DFT results

- free-standing (100) slab of tetragonal (P42/nmc) Hf0.5Zr0.5O2 with 8 cation layers, indexed on a 3.6 × 3.6 × 5.2 Å cell, Hf and Zr in alternate planes, with 2 × (O replaced by 2 F) on each face per 37 Å² cell: r2SCAN+rVV10 (remark: not checked against measurements; it may have no barrier to the lower form; only metastable) spacing between cation layers 1 and 2 (counted from the surface, mean of both faces) 1.707 Å, spacing between cation layers 2 and 3 (counted from the surface, mean of both faces) 1.813 Å, spacing between cation layers 3 and 4 (counted from the surface, mean of both faces) 1.772 Å, spacing between cation layers 4 and 5 (counted from the surface, mean of both faces) 1.809 Å
- freestanding (111)-oriented ZrO2 thin film 2 cation layers thick, cut from the ferroelectric orthorhombic Pca2_1 phase, polar axis c, with 1 × (OH⁻ added on the positive face and H⁺ added on the negative face) per 46 Å² cell: r2SCAN+rVV10 (remark: not checked against measurements) spacing between cation layers 1 and 2 (counted from the polarization's positive face) 2.972 Å